Calculated properties

When Al2GeS4 (space group P-3m1) is calculated with r2SCAN+rVV10, the E_form is -0.88 eV/atom.

We ran r2SCAN meta-GGA on Cu2B2O3I2 (space group P321) and found that its mass per unit volume is 4.22 g/cm3 and its crystal binding energy relative to isolated atoms is 4.93 eV/atom.

We ran r2SCAN meta-GGA on the (102) CuNi2Si surface (space group P4/mmm) (without spin polarization) and found that its γ_surf is 1.62 J m-2.

We ran r2SCAN+rVV10 on CuCa2AsTe (space group P6_3/mmc) and found that its net magnetic moment μ is 0.00 μ_B/atom.

When MgInO5P (space group Pnma) is calculated with r2SCAN+rVV10, the E_form is -2.52 eV/atom.

When MgAg2SiSe3S (space group Cm) is calculated with r2SCAN meta-GGA, the mass per unit volume is 4.61 g/cm3, the energy above the convex hull of competing phases is 53 meV per atom and the crystal binding energy relative to isolated atoms is 3.47 eV/atom.

When the (111) Sn2Rh3RuFe2 surface (space group Pn-3m) is calculated with r2SCAN meta-GGA, the γ_surf is 1.77 J m-2.

We ran r2SCAN+rVV10 on AlInI4 (space group P2_1/m) and found that its V/N is 41.1 Å³/atom.

When CrZn2O4 (space group P4_122) is calculated with r2SCAN meta-GGA, the maximum local magnetic moment is 1.73 Bohr magnetons, the Js is 0.32 T and the ferromagnetic stabilization energy relative to the lowest competing magnetic order is 10 meV per magnetic atom.

We ran GGA-PBEsol on the (0001) Bi2Se surface (space group P-3m1) and found that its γ_surf is 0.06 J m-2.

When Bi3YO6 (space group P2_1/c) is calculated with r2SCAN+U, the calculated lowest direct bandgap is 0.29 eV.

We ran r2SCAN+rVV10 on the (10-11) Cd3HgTe8 surface (space group R-3) and found that its γ_surf is 0.32 J m-2.

We ran r2SCAN meta-GGA on Mg3CuYS5 (space group P3m1) and found that its modulus of rigidity is 36 GPa and its elastic modulus (E) is 93 GPa.

We ran r2SCAN meta-GGA on Hf2Sr3BaO7S (space group Cmmm) and found that its modulus of rigidity is 66 GPa and its elastic modulus (E) is 165 GPa.

We ran r2SCAN+D4 on GaTeI (space group P2_1/c) and found that its net magnetic moment μ is 0.00 μ_B/atom.

When the (010) Au2Ba2Si surface (space group Cmcm) is calculated with r2SCAN meta-GGA, the WF is 1.93 eV.

We ran r2SCAN meta-GGA on IrB (space group P63/mmc) and found that its E_form is -0.23 eV/atom.

When Mg15CaGe16AsN31 (space group P1) is calculated with r2SCAN meta-GGA, the mass per unit volume is 4.43 g/cm3, the energy above the convex hull of competing phases is 54 meV per atom and the crystal binding energy relative to isolated atoms is 4.45 eV/atom.

When Bi5Cu6AuP12Se36 (space group C2) is calculated with r2SCAN+D4, the mass per unit volume is 5.37 g/cm3 and the energy above the convex hull of competing phases is 19 meV per atom.

We ran the study of doping limits (r2SCAN+rVV10, against HSE06's band edges) on Na7TlCl8 (space group P4/mmm) and found that its p-type Fermi level limit above Ev is -0.62 eV and its n-type doping limit below the conduction band minimum is 2.57 eV.

We ran r2SCAN, against HSE06's band edges on H in an interstitial position (H_i) in AlY3O6 (space group Cmc2_1) and found that its donor ionisation energy (EC − ED) is 2.63 eV, its acceptor ionization energy ΔEA from the valence band edge is 3.45 eV, its trap depth of the deepest defect level, relative to the nearest band edge is 2.63 eV and its E_f(H_i⁺) at the VBM referenced to H2(g) is -1.63 eV.

We ran r2SCAN meta-GGA on Al4Pt4Ba (space group P4/nmm) and found that its V/N is 18.2 Å³/atom.

We ran HSE06 hybrid DFT on Be2ZnN2 (space group P-3m1) and found that its calculated band-gap energy is 4.67 eV.

We ran r2SCAN meta-GGA on zirconium monosilicide (ZrSi) (space group P2_1/c) (without spin polarization) and found that its E_form is -0.66 eV/atom. In experiments on ZrSi (phase not stated), the formation enthalpy is -154.81 kJ/mol (298 K).